Simulation summary

When Mn2NiZnN (manganese nickel zinc nitride) [P4/mmm] is calculated with r2SCAN + SOC, the orbital contribution to the Mn magnetic moment with spins oriented along the c axis is 0.010 μB and the μ_orb of Mn (spins ∥ a) is 0.005 μB. We ran r2SCAN + SOC on Ba2SnSe2S2 [P21/m] and found that its conductivity-to-relaxation-time ratio (undoped, most conductive direction, 900 K) is 1.9e-05 ×10¹⁸ per Ω m s, its electrical conductivity divided by relaxation time (undoped, second-best conducting axis, 900 K) is 1.3e-05 ×10¹⁸ per Ω m s and its undoped electrical conductivity over relaxation time along the third principal axis at 900 K is 3.7e-06 ×10¹⁸ per Ω m s. We ran r2SCAN + SOC on electrons in BaCuAs [P63/mmc] (remark: The undoped crystal's own electrons and holes change the coefficient by 10 μV/K or more up to 10²⁰ per cm³ at 300 K, up to 10²⁰ at 600 K and up to 10²¹ at 900 K, and the second set's often at heavier doping and lower temperature too. Those values, of which some even have their sign reversed, hang on the overlap, and on giving electrons and holes the same relaxation time. r2SCAN can close a real gap. HSE06 gives these bands a gap of 0.10 eV) and found that its thermoelectric power at 600 K and a carrier density of 1e+18 cm⁻³ is 4 uV/K. We ran HSE06 + SOC on conduction-band electrons in marcasite-type iron diselenide and found that its thermoelectric power at 900 K and a carrier density of 1e+18 cm⁻³ is -701 uV/K, its thermoelectric power at 900 K and a carrier density of 1e+19 cm⁻³ is -504 uV/K, its thermoelectric power at 900 K and a carrier density of 1e+20 cm⁻³ is -315 uV/K and its thermoelectric power at 900 K and a carrier density of 1e+21 cm⁻³ is -178 uV/K. When LiPbCu2Cl6 [C2] is calculated with r2SCAN+U+rVV10, the magnetization M is 0.0 μB per atom. When the 197Au Mössbauer spectrum of Ti2PtCu2AuZn2 [P-4m2] is calculated with r²SCAN, the QS(Au) is -0.08 mm/s, the gold electric field gradient (Vzz) is -0.71 ×10²¹ V/m² and the gold electric field gradient (EFG) asymmetry parameter is 0.00. We ran r²SCAN on Ce2OsRhAs2O2 [P-4m2] and found that its DOS at EF with SOC is 0.49 per eV per atom. When recoil-free γ-ray resonance absorption by iridium-193 in intermetallic Nb2IrGa3 [P63/mmc] is calculated with r²SCAN, the QS(Ir) is 0.39 mm/s, the iridium electric field gradient (Vzz) is 2.51 ×10²¹ V/m² and the iridium electric field gradient (EFG) asymmetry parameter is 0.00. When intermetallic La2CoGa2 [P-1] is calculated with r²SCAN, the magnetization M is 0.2 μB per atom. When BaYAuSeS2 [Cmcm] is calculated with r2SCAN+rVV10, the gold electric field gradient (Vzz) is -14.1 ×10²¹ V/m², the gold electric field gradient (EFG) asymmetry parameter is 0.95, the size of the Au NMR quadrupolar coupling CQ is 187 MHz and the highest Au NQR frequency is 107 MHz. When intermetallic ZrNbMn2 [P4/mmm] is calculated with r2SCAN + SOC, the orbital contribution to the Zr magnetic moment with spins oriented along the c axis is -0.030 μB and the μ_orb of Zr (spins ∥ a) is -0.020 μB. When Ag3BiF7 (silver bismuth fluoride) [Cm] is calculated with r2SCAN shifted to the HSE06 gap, the absorption coefficient at 589 nm from direct transitions is 6.1 per μm. When a Cr(Nb) center in R-niobium pentoxide [C2/m] is calculated with r2SCAN with HSE06 band edges, the (+1/0) donor level above the valence band is 1.14 eV and the (+1/0) donor level below the conduction band is 2.58 eV. When Sr3NiIr2O9 (strontium nickel iridium oxide) [P-3m1] is calculated with r2SCAN+U, the iridium electric field gradient (Vzz) is -1.97 ×10²¹ V/m² and the iridium electric field gradient (EFG) asymmetry parameter is 0.00. When a nearest-neighbor La(Zr)–La(Zr) pair in zirconium silicate [I41/amd] is calculated with HSE, the metastable (0/-1) acceptor level above the valence band is 0.87 eV, the metastable (0/-1) acceptor level below the conduction band is 5.59 eV, the metastable (-1/-2) double acceptor level above the valence band is 0.78 eV and the metastable (-1/-2) double acceptor level below the conduction band is 5.68 eV. When a Ti(i) center in polar orthorhombic zirconia (under the most favorable growth conditions for the defect) is calculated with r2SCAN with HSE06 band edges (remark: further charges may be stable), the defect formation energy with EF halfway between the VBM and CBM is 0.33 eV. When Cr(O2)F2 [C2/m] is calculated with r2SCAN+rVV10, the E_above_hull is 207 meV per atom, the E_coh per atom is 4.18 eV/atom and the mass per unit volume is 3.37 g cm⁻³. We ran r2SCAN+rVV10 on Tl3OsCl7 (thallium osmium chloride) [Cm] and found that its osmium electric field gradient (Vzz) is 35.6 ×10²¹ V/m², its osmium electric field gradient (EFG) asymmetry parameter is 0.07, its size of the Os NMR quadrupolar coupling CQ is 741 MHz and its highest Os NQR frequency is 371 MHz. When holes in BiRe2O6 [C2/c] is calculated with HSE06 + SOC, the thermoelectric power at 900 K and a carrier density of 1e+21 cm⁻³ is -9 uV/K. When intermetallic Ba6Ag3Au [P21/m] is calculated with r²SCAN, the gold electric field gradient (Vzz) is -13.2 ×10²¹ V/m², the gold electric field gradient (EFG) asymmetry parameter is 0.16, the size of the Au NMR quadrupolar coupling CQ is 174 MHz and the highest Au NQR frequency is 87.6 MHz. When a Cd(i) center in MgCdSe2 (magnesium cadmium selenide) [R3m] is calculated with r2SCAN+rVV10 with HSE06 band edges (remark: further charges may be stable), the (+2/+1) double donor level above the valence band is 2.17 eV, the (+2/+1) double donor level below the conduction band is 0.14 eV, the (+1/0) donor level above the valence band is 2.25 eV and the (+1/0) donor level below the conduction band is 0.06 eV. When InGa2F9 (indium gallium fluoride) [P321] is calculated with r²SCAN, the root-mean-square displacement of In along one axis at 298 K is 0.081 angstrom, the root-mean-square displacement of Ga along one axis at 298 K is 0.077 angstrom and the root-mean-square displacement of F along one axis at 298 K is 0.112 angstrom. We ran r2SCAN+rVV10 on TaAs(001)/Sr3BiN(100) (remark: this method failed a lab check: work of separation) and found that its interface separation energy is 0.85 J/m². When holes in AlN [R3m] is calculated with r2SCAN + SOC, the maximum PF/τ at 300 K is 17 ×10¹⁰ W/(m K² s) and the maximum PF/τ at 600 K is 41 ×10¹⁰ W/(m K² s). We ran r2SCAN with HSE06 band edges on a N(S) center in Y4N2S3 [Pnnm] (2a site (0, 0, 0), most favorable growth conditions for the defect) and found that its charge-state 0 formation energy (EF at the VB maximum) is 2.84 eV and its charge-state -1 formation energy (EF at the VB maximum) is 3.45 eV. When Cu2CdSnSe2S2 [Fmm2] is calculated with r²SCAN, the RMS atomic displacement (S, a axis, 298 K) is 0.108 angstrom, the root-mean-square displacement of sulfur atoms along b at 298 K is 0.104 angstrom and the √⟨u_c²⟩ of S at 298 K is 0.105 angstrom. When recoil-free γ-ray resonance absorption by iridium-193 in intermetallic Mg3Rh2IrSn3 [P-62m] is calculated with r²SCAN, the QS(Ir) is 3.82 mm/s, the iridium electric field gradient (Vzz) is 24.8 ×10²¹ V/m² and the iridium electric field gradient (EFG) asymmetry parameter is 0.00. When a La(Ba) center in BaV2TeO8 [P21/c] (under the most favorable growth conditions for the defect) is calculated with r2SCAN with HSE06 band edges (remark: further charges may be stable), the charge-state +1 formation energy (EF at the VB maximum) is -1.05 eV and the charge-state 0 formation energy (EF at the VB maximum) is 1.59 eV. We ran r2SCAN with HSE06 band edges on BaLa2ZnO5 (barium lanthanum zinc oxide) [I4/mcm] (remark: only lower bounds) and found that its n-type doping limit below the CBM is 1.35 eV. When intermetallic Hf5Zn4In [P4/mmm] is calculated with r²SCAN, the E_above_hull is 46 meV per atom. When KVO2(SeO4)·3H2O [P21] is calculated with r²SCAN, the root-mean-square displacement of K along one axis at 0 K is 0.068 angstrom, the root-mean-square displacement of V along one axis at 0 K is 0.045 angstrom, the root-mean-square displacement of H along one axis at 0 K is 0.144 angstrom, the root-mean-square displacement of Se along one axis at 0 K is 0.040 angstrom and the root-mean-square displacement of O along one axis at 0 K is 0.070 angstrom. We ran r²SCAN on recoil-free γ-ray resonance absorption by gold-197 in intermetallic AuSn2 [Pnnm] and found that its QS(Au) is 1.67 mm/s, its gold electric field gradient (Vzz) is 14.8 ×10²¹ V/m² and its gold electric field gradient (EFG) asymmetry parameter is 0.61.